Y3SbO7 in Cmcm, wavelength: 193, thickness: 1000, diameter: 30, bias: 2, gap: HSE06, bands: semilocal by HSE06, with r²SCAN's spin-orbit correction → computed photodiode band gap 4.86 eV